Computed values

Formula	System	Functional	Remark	Quadrupole coupling C_Q of ⁶⁷Zn [MHz]
amorphous InGaZnO4 (cooled at 270 K/ps)	Zn atom (bonded to 4 O; 3.83 Å from the defect) at an O vacancy holding one H (charge -1; as H on metal; the missing O was bonded to 2 In and 2 Ga; nearest metals Ga at 1.8 Å, Ga at 2.3 Å, In at 2.5 Å, Zn at 3.4 Å and In at 3.5 Å)	LAK on r2SCAN geometries	such values missed their lab check; a learned potential made the glass; the structure isn't a minimum in HSE06; it may ionize in a larger cell; metals trap two of the electrons, and in HSE06 such forms are almost never as stable as charge +1; includes a lasting rearrangement of the glass	17.9